DFT results

With PBE, we obtain for trigonal In<sub>2</sub>NP (P3m1) an atomic volume of 21.0 Å3/atom.
Calculations on orthorhombic Ba<sub>2</sub>Ge<sub>2</sub>InMg (Pmm2) with PET-MAD-S 1.6 (machine-learned potential) yield an atomic volume of 31.3 Å3/atom.
With PBE0@PBE, we obtain for the (11-20) face of 2H-silicon carbide (P6<sub>3</sub>mc) (9.3 Å film, hydrogen-capped) an electron affinity χ of 1.56 eV.
Calculations on a sulfur-on-arsenic substitution (next to 4 Al) in trigonal Al<sub>2</sub>As<sub>2</sub>GaP (P3m1) (1 in 8) with PBE yield a lattice parameter a of 4.003 angstrom, a c of 9.756 angstrom, an average distance from the dopant site to its 4 nearest neighbors of 2.471 angstrom and a change in average atomic volume of -0.439 %.
With r2SCAN, we obtain for orthorhombic B<sub>2</sub>FeW<sub>2</sub> (Immm) an atomic volume of 10.2 Å3/atom.
With LDA, we obtain for a nitrogen-on-oxygen substitution (site 5 of 6) in monoclinic ordered Zr<sub>0.5</sub>Ti<sub>0.5</sub>SiO<sub>4</sub> (Pm) (12.5% N) a net spin magnetization integrated over the cell of 1 μ_B and a maximum atom-resolved spin moment of 0.494 μ_B.
Calculations on YMoSe3 (P3m1) with PBE+rVV10L (remark: doubtful: it includes the strain energy of another functional's geometry) yield a heat of formation of -0.75 eV per atom.
With LDA, we obtain for the (11-20) face of trigonal CoOSZn (P3m1) (5.2 Å film) an electronic density of states near the Fermi level (within about 0.2 eV) of 0.621 states/eV per atom, a spin polarisation in the vicinity of the Fermi level of -99.09 % and a maximum atom-resolved spin moment of 2.469 μ_B.
Calculations on the (001) surface of NiAl2 (Immm) (4.0 Å film) with PBE yield a workfunction of 4.15 eV.
With PW91, we obtain for Nb substituting for Zr in a sheet of ZrTiTe4 (25% Nb) an electronic density of states near the Fermi level (within about 0.4 eV) of 0.493 states/eV per atom.
With PBE, we obtain for a neutral tellurium-site vacancy (site 2 of 4) in trigonal ordered Mg<sub>0.25</sub>Cd<sub>0.75</sub>Te (P3m1) (32-atom cell) a computed largest eigenvalue gap in the neighborhood of the Fermi level of 0.906 eV and a computed gap between the highest occupied and lowest unoccupied levels of 0.906 eV.
Calculations on a (001) film of hafnium oxide (HfO<sub>2</sub>) (about 10 Å thick, with S for the outermost O) with PBEsol yield a computed lowest direct bandgap of 2.624 eV.